Calculated properties

Compound	Symmetry	Case	Theory	Surface energy [J/m2]
LiY2Mg2AlB12	Pmc21	(111) surface	r2SCAN	2.12